compound, symmetry, system, theory, result
fluorite-type NiSi2, -, "ruthenium on the silicon site, 1/16 substitution", SCAN, electronic density of states near the Fermi level (within about 0.4 eV) 0.348 states/eV per atom
Mn4N3, I4/mmm, -, DFT-PBEsol, electronic density of states near the Fermi level (within about 0.4 eV) 0.634 states/eV per atom; DOS spin polarization near E_F 17.16 %; highest spin magnetic moment among all atomic sites 2.490 μB
B6C, R-3m, "gallium on the boron site (next to 1 C), 1/48 substitution", SCAN+rVV10, electronic density of states near the Fermi level (within about 0.4 eV) 0.124 states/eV per atom
Nb5Se4, I4/m, "hafnium on the niobium site (12-fold site), 1/15 substitution", r2SCAN+SOC, electronic density of states near the Fermi level (within about 0.4 eV) 0.525 states/eV per atom
Ti2MnTe6, P-3m1, -, r2SCAN+rVV10, electronic density of states near the Fermi level (within about 0.4 eV) 0.467 states/eV per atom; DOS spin polarization near E_F 31.61 %; highest spin magnetic moment among all atomic sites 3.556 μB
RhPt3Zn4, P4/mmm, -, DFT-PBEsol, electronic density of states near the Fermi level (within about 0.4 eV) 0.255 states/eV per atom
rock-salt ZrN, Fm-3m, "rhodium on the zirconium site, 1/16 substitution", r2SCAN+SOC, electronic density of states near the Fermi level (within about 0.4 eV) 0.303 states/eV per atom
Ba2AgGa4Ge3, C222, -, HISS, electronic density of states near the Fermi level (within about 0.4 eV) 0.267 states/eV per atom
C15 LaCo2, Fd-3m, -, hybrid DFT (HSE06), electronic density of states near the Fermi level (within about 0.4 eV) 0.817 states/eV per atom; DOS spin polarization near E_F -54.06 %; highest Γ-point phonon frequency of the simulation cell 179.8 1/cm; highest spin magnetic moment among all atomic sites 1.568 μB
Fe2Ni7, P-31m, -, hybrid DFT (HSE06), electronic density of states near the Fermi level (within about 0.4 eV) 0.218 states/eV per atom; DOS spin polarization near E_F -27.85 %; highest spin magnetic moment among all atomic sites 3.280 μB
Mg7CuSi4, Pm, distant dopant pair, DFT (LDA), electronic density of states near the Fermi level (within about 0.4 eV) 0.280 states/eV per atom
MgAgAs-type ErPtSb, -, -, DFT (r2SCAN), electronic density of states near the Fermi level (within about 0.4 eV) 1.402 states/eV per atom; DOS spin polarization near E_F -95.38 %; highest spin magnetic moment among all atomic sites 2.876 μB
B2 NiAl, -, "zinc on the aluminum site, 25% Zn doping", DFT-PBEsol, electronic density of states near the Fermi level (within about 0.4 eV) 0.492 states/eV per atom
NiCu2Al, P4/mmm, "mercury on the aluminum site, 1/8 substitution", OFR2, electronic density of states near the Fermi level (within about 0.4 eV) 0.413 states/eV per atom
D019 Fe3Ga, -, "silicon on the iron site, 1/18 substitution", hybrid DFT (HSE06), electronic density of states near the Fermi level (within about 0.4 eV) 0.357 states/eV per atom; DOS spin polarization near E_F -31.43 %; total magnetization of the cell 47.49 μB; highest spin magnetic moment among all atomic sites 3.028 μB
HfTiTe2, P-62m, -, DFT (r2SCAN), electronic density of states near the Fermi level (within about 0.4 eV) 0.353 states/eV per atom; ΔH_mix relative to TiTe (P-6m2) and HfTe (P-6m2) 14.17 meV per atom